Simulation summary

Ti2VGe2 (P4/mbm), (101) surface, 9.3 Å film; HSE06; vacuum work function: 4.1 eV
WC-type hafnium monosulfide (P-6m2, hexagonal); HSE06; electronic density of states near the Fermi level (within about 0.4 eV): 0.062 states/eV per atom